DFT results

When Ta3I6Br (No. 87) is calculated with r2SCAN+rVV10, the E_f is -0.57 eV per atom.
When Ta3Mo2C4 (No. 164) (spin-unpolarized) is calculated with r2SCAN, the E_f is -0.47 eV per atom.